DFT (PBEsol) run on Sn5S2Se3 (I4/mmm), on the lattice of Ge5S2Se3 finished: theoretical Eg = 0.0 eV
HSE06 hybrid DFT run on PbHg3SeTe3 (#25) finished: theoretical Eg = 1.0 eV
N12 run on CoCu3Sn4 (P4/mmm) finished: theoretical Eg = 0.0 eV
PBEsol+DMFT run on PdPt2Sb2 (R-3m), -1% uniaxial strain along [11-20] finished: theoretical Eg = 0.0 eV
OFR2 run on Pb3Au2Zn2P4 (#164) finished: theoretical Eg = 0.0 eV
SCAN run on NbRu3O8 (#12), under 20 GPa pressure finished: theoretical Eg = 0.0 eV
AM05 run on galena (PbS) (Fm-3m), +0.5% biaxial strain in the (110) plane finished: theoretical Eg = 0.4 eV; vs expt.: unstrained PbS (Fm-3m): band gap 0.41 eV (bulk)
MS-PBEl run on Mg3NbAu4 (#123), (001) biaxial strain, ε = +2% finished: theoretical Eg = 0.0 eV
HSE06 hybrid DFT run on WMo2Te6 (C2/m), -1.2% biaxial strain in the (001) plane finished: theoretical Eg = 0.0 eV
r2SCAN+D3(BJ) run on NbW3Se6Te2 (#156) finished: theoretical Eg = 0.0 eV
WC run on MgPb4SSe4 (#87) finished: theoretical Eg = 0.7 eV
GLLB-SC run on Sr3Sb2O8 (#166), (0001) biaxial strain, ε = +1% finished: theoretical Eg = 5.6 eV
DFT (PBEsol) run on VMnCo4Ga2 (#166), (0001) biaxial strain, ε = -1.5% finished: theoretical Eg = 0.0 eV
PBEsol+DMFT run on YRh2GeP (I4mm) finished: theoretical Eg = 0.0 eV
OFR2 run on W6NiGa (#200), (110) biaxial strain, ε = +2.4% finished: theoretical Eg = 0.0 eV
PBEsol+D3(BJ) run on ordered Mg0.75Cd0.25F2 (#65) finished: theoretical Eg = 4.8 eV
HSE06 hybrid DFT run on Ba2RuCdO6 (#225) finished: theoretical Eg = 0.0 eV
HSE06 hybrid DFT run on Zr4Ag3Pd5Sn4 (#215) finished: theoretical Eg = 0.0 eV
HSE12 run on TiTaIrNi5 (#25), (010) biaxial strain, ε = -1.5% finished: theoretical Eg = 0.0 eV
HSE06 hybrid DFT run on TiGe2 (#139), at the lattice parameters of WGe2 finished: theoretical Eg = 0.0 eV; vs expt.: unstrained TiGe2 (Fddd): band gap 0 eV (metallic, no gap)
HSE03 run on Zr2Te (#63) finished: theoretical Eg = 0.0 eV
DFT-LDA run on NbNiNO (#129) finished: theoretical Eg = 0.0 eV
HSE06 hybrid DFT run on La2YScO6 (P-6m2), -3% uniaxial strain along [0001], other dimensions held finished: theoretical Eg = 3.0 eV
HISS run on CH3N3O2S (#2) finished: theoretical Eg = 6.4 eV